{"compound": "the Σ33 (225)[1-10] symmetric tilt grain boundary in fcc Ir", "method": "PBEsol", "remark": "not checked against measurements", "ideal work of separation [J/m^2]": 5.24}
{"compound": "an isolated pair of neutral K and Rb atoms", "system": "lowest electronic state found, head-on collision, by centre-of-mass energy", "method": "scalar-relativistic r2SCAN", "remark": "not checked against measurements", "r_min(E = 1 eV) [Å]": 2.588, "r_min(E = 3 eV) [Å]": 2.207, "r_min(E = 10 eV) [Å]": 1.816, "r_min(E = 30 eV) [Å]": 1.467, "r_min(E = 100 eV) [Å]": 1.098, "r_min(E = 300 eV) [Å]": 0.811}
{"compound": "single Rh atom on freestanding 1H-MoS2 monolayer with two adjacent S column vacancies (four S atoms missing)", "system": "where it lands", "method": "r2SCAN+rVV10", "Bader partial charge of rhodium [e]": -0.09, "Hirshfeld-partitioned spin magnetization on Rh [Bohr magnetons]": 0.71, "net spin moment [Bohr magnetons]": 1, "minimum Rh–Mo separation [Å]": 2.47, "minimum Rh–S separation [Å]": 2.56}
{"compound": "cyclo[C(CC)CCC(CH2)CHCH](ads) + O(ads) → cyclo[C(CC)CCC(CH)CHCH](ads) + OH(ads) on Ru(10-15)", "method": "harmonic transition-state theory on r2SCAN+rVV10//rev-vdW-DF2", "remark": "the same calculation in rev-vdW-DF2 missed its lab check on barriers", "log10 k_fwd (s⁻¹ per site, unit coverages) at 200 °C": -7.8, "log10 k_fwd (s⁻¹ per site, unit coverages) at 300 °C": -4.2, "log10 k_fwd (s⁻¹ per site, unit coverages) at 400 °C": -1.6, "log10 k_b (s⁻¹ per site, unit coverages) at 300 °C": 0.9}
{"compound": "amorphous multicomponent oxide with In, Ga and Zn cations in a mole ratio of 4:1:1", "system": "Ga atom (neighbours O at 1.78, 1.84, 1.85 and 1.87 Å; nearest metal Zn at 2.70 Å; 2.51 Å from the defect) at interstitial H (charge 0; as H on metal; nearest metals Zn at 1.8 Å, Zn at 2.3 Å, Zn at 2.3 Å, Ga at 2.3 Å and Ga at 2.5 Å)", "method": "r²SCAN", "remark": "a learned potential made the glass; the structure isn't a minimum in HSE06; this method's Ga and In couplings were 30 to 70% too small in two measured radicals; the isotropic part lacks core polarization; this form is never the stable one in HSE06", "isotropic ⁶⁹Ga hyperfine interaction A_iso [MHz]": -37.1, "smallest-magnitude principal value of the ⁶⁹Ga hyperfine tensor [MHz]": -36.2, "⁶⁹Ga hyperfine principal value (intermediate in magnitude) [MHz]": -36.6, "⁶⁹Ga HFC tensor principal value of greatest magnitude [MHz]": -38.6}
{"compound": "ZrPdGe", "space_group": "Pnma", "system": "r2SCAN structure, axes b < a < c", "method": "LAK + Boltzmann transport with a constant mean free path", "remark": "the same calculation in r2SCAN missed its lab check; its Fermi surface is small, so slight doping could change this greatly", "295 K Hall concentration (unsigned, from the mean Hall coefficient) [×10²² cm⁻³]": 0.214, "Hall mobility per nm of mean free path at 295 K [cm²/Vs]": 1.57}
{"compound": "low quartz (silicon(IV) oxide)", "system": "F_O–C_Si, charge +1, C1 symmetry, local vibrational mode: the 2nd highest of 4", "method": "r²SCAN", "remark": "its lab check passed, but had no case like this", "¹²C→¹³C isotope shift of the harmonic frequency for the defect's C atom [cm⁻¹]": -38.8}
{"compound": "interstitial O in amorphous In-Ga oxide (In:Ga = 1:2)", "system": "at a site where it rests at charge 0 as a peroxide ion, with O bonded to Ga at 1.95 Å, In at 2.18 Å, and O bonded to In at 2.14 Å, In at 2.15 Å", "method": "r²SCAN", "remark": "a learned potential made the glass; not checked against measurements, and a related check on crystals missed; one site in one model; includes a lasting rearrangement of the glass", "(0/2-) level relative to the valence band maximum [eV]": 1.13}
{"compound": "Sc3NiC4", "space_group": "Immm", "system": "r2SCAN structure, axes a < b < c", "method": "HSE06", "ρλ along the a axis at constant λ [×10⁻¹⁶ Ω m²]": 18.8, "product of bulk resistivity and electron mean free path for current along b, with constant mean free path [×10⁻¹⁶ Ω m²]": 35.2, "product of bulk resistivity and electron mean free path for current along c, with constant mean free path [×10⁻¹⁶ Ω m²]": 108, "constant-mean-free-path ρλ (harmonic mean over the three principal axes) [×10⁻¹⁶ Ω m²]": 33.0}
{"compound": "the gas-phase dissociative ionization e⁻ + SeOBr → SeBr + O⁺ + 2 e⁻", "method": "B2GP-PLYP-D3(BJ)//ωB97X-D3(BJ)", "remark": "not checked against measurements", "E_th (thermochemical, 0 K) [eV]": 17.43}
{"compound": "NH3-assisted Sn-O hydrolysis step in aqueous etching of SnO2 (modeled by the Sn(OH)3-OSn(OH)3 cluster)", "system": "3 further explicit waters, etchant at 1 mol/L, hydrolysis", "method": "PBE0-D3(BJ)/SMD//B3LYP-D4", "remark": "this method missed its lab check; the change with temperature is unreliable; the metal has fewer neighbors than in many solids, so may react far more easily than its film; the metal may hold too few waters; ωB97M-V's barriers on metals are below measured ones; forms with a further bridge, which can be much lower, were left out", "log10 of the pseudo-first-order Eyring rate constant per bond in s⁻¹ at 80 °C and 1 mol/L etchant": 7.5}
{"compound": "amorphous multicomponent oxide with In, Ga and Zn cations in a mole ratio of 1:1:2", "system": "O atom (bonded to 2 In and 2 Zn; to 1 In and 2 Zn without the defect; 3.06 Å from the defect) at an O vacancy holding one H (charge +1; as H on metal; the missing O was bonded to 2 In and 2 Zn; nearest metals In at 1.9 Å, Zn at 2.5 Å, In at 2.6 Å, Zn at 3.0 Å and Zn at 3.4 Å)", "method": "LAK on r2SCAN geometries", "remark": "such values missed their lab check; a learned potential made the glass", "¹⁷O C_Q [MHz]": 4.53}